Calculated properties

r2SCAN gives the 12 O atoms (those within 4 Å of the defect) at an O vacancy (charge +2; the missing O was bonded to 4 In; nearest metals In at 1.8 Å, In at 2.3 Å, In at 2.7 Å, In at 2.7 Å and In at 3.4 Å) in a-InZnO (In:Zn = 1:1) (remark: not checked against measurements; a learned potential made the glass; the structure isn't a minimum in HSE06; includes a lasting rearrangement of the glass; without the cell's charged background, about 0.2 eV higher per unit of positive charge) a mean initial-state O 1s core-level shift (CLS) in binding energy vs. the same atoms without the defect of -0.12 eV.
RPBE//rev-vdW-DF2 gives the reaction cyclo[CCHCHCHCHCH]* → cyclo[CCCHCHCHCH]* + H* on Si-terminated TiSi(210) (axes b < c < a) (remark: not checked against measurements) a reaction energy relative to isolated adsorbed species, without coadsorbate interactions of 0.45 eV.
rev-vdW-DF2 gives the CHCC* → CH* + C2* step on the Ni-terminated (100) facet of δ-Ni2Si, indexed with b < a < c a length of the breaking C-C bond at the TS of 2.07 angstrom, a magnitude of the imaginary frequency at the transition state in the rigid-slab approximation of 293 cm^-1, a Q_ads^TS (Bader, net) of -2.05 e and a change in forward activation energy on including zero-point energy of -0.07 eV.
HSE06//r2SCAN+rVV10 predicts that the removal of one surface atom as InBr3(g) on originally adsorbate-free (111) facet of bixbyite In2O3 after an uptake of 5.1 HBr per nm² (1.78 nm² surface cell) (remark: not checked against measurements; a rebuilt layer, which a real surface needn't reach; an upper bound) has a ΔE_removal at the most favorable site found, with any ligands drawn from the surface of 1.67 eV.
LC-ωPBE-D3(BJ)/SMD//B3LYP-D4 with no outer waters gives the solution equilibrium F^- + [HfF(H2O)7]^3+ <=> [HfF2(H2O)6]^2+ + H2O with water as the solvent (remark: the same calculation in ωB97M-V/SMD missed its lab check; the method's mean absolute error on like measurements is 8.8 log units) a log10 of the complex formation constant at 25 °C of 26.2.
r2SCAN-D4//ωB97X-D3(BJ) gives the gas-phase dissociative ionization e⁻ + AlMe2(iPr) → AlMe2⁺ + iPr + 2 e⁻ (remark: not checked against measurements) a 0 K thermochemical limit for the reaction of 8.99 eV.
ωB97X-D3(BJ) gives gaseous HfBr(NMe2) (name: bromo(dimethylamido)hafnium) a zero-point vibrational energy (ZPVE) of 2.253 eV.
HSE06 on r2SCAN+rVV10 geometries gives aluminum-doped ZrO2 in the polar Pca2_1 phase, Al on 6.25% of cation sites with compensating V_O on 1.56% of O sites (film orientation (001), biaxial strain -3%, one Zr30Al2O63 SQS, switching path: uniform, via Pbcm, oxygen through the cation planes) a theoretical bandgap (at the transition state) of 4.96 eV.
r2SCAN-D4//ωB97X-D3(BJ) gives gaseous BCl(NMe2)2 (name: chlorobis(dimethylamino)borane) (remark: not checked against measurements) an adiabatic ionization energy of 7.67 eV.
r2SCAN+rVV10//rev-vdW-DF2 gives AlH(N(CH3)3) adsorbed on Pt(111) (remark: the same calculation in rev-vdW-DF2 missed its lab check; a pose with a barely broken bond is lower; some starts fell apart, so it may be short-lived) a formation energy relative to Al(s), CH4(g), NH3(g) and H2(g) of -0.69 eV.
r2SCAN+rVV10 gives a surface Ir atom (bonded to 9 Ir, and to N of the adsorbate; 0.1 Å above the adsorbate-free surface's top heavy atom; one of 2 alike) beside the adsorbed product of the step N2H4 → NH2* + NH2* (N2H4 dissociates at its N-N bond) on clean Ir(111) surface (surface coverage 0.98 nm⁻²) (remark: the product may have lower forms) a minimum Ir–Ir bond length of 2.70 angstrom, a maximum bond distance r_max(Ir–Ir) of 2.77 angstrom and a length of the Ir-N bond to the adsorbed species of 2.06 angstrom.
r2SCAN+rVV10 predicts that P42/nmc-phase Hf0.5Zr0.5O2 whose cation sites are 6.25% La and whose O sites are 1.56% vacant, the vacancies compensating the dopant (epitaxially strained to the (001) plane of the polar phase at -2% biaxial strain, in its own lowest-energy orientation, single Hf15Zr15La2O63 SQS) (remark: not checked against measurements) has a one third of the trace of the optical dielectric tensor of 4.91.